DFT results

Task: estimate the optB88-vdW result for Al2CTe in I-42d.
Answer: direction-averaged hole mass m_h (harmonic mean) 0.409 m_0

Q: What does TASK give for orthorhombic Li2Rb2Te4Zr in C222, no. 21?
A: The direction-averaged hole mass m_h (harmonic mean) is 0.781 m_0.